crystal  symmetry  functional  cell volume per atom [Å³ per atom]
ScInGaAlO6  R3  DFT (r2SCAN)  10
La2GeCl2  R-3m, no. 166  r2SCAN+D3(BJ)  31
CaYFe2O5  P4/mmm  HSE12s  12
intermetallic AgSn  P4mm, no. 99  DFT (r2SCAN)  22